DFT results

HISS gives a near-interface oxygen interstitial in SiO2/4H-SiC(11-20) (amorphous SiO2 layer, 0.0 Å away from interface 1, bonded to 3 silicon atom(s) when the charge is +2 and 2 when it is -2) (remark: one site in one model; a metastable level in HSE06; the defect moves or rebonds away from this site; the same calculation in HSE06 missed its lab check) an Et − Ev (-1/-2), 4H-SiC of 2.40 eV.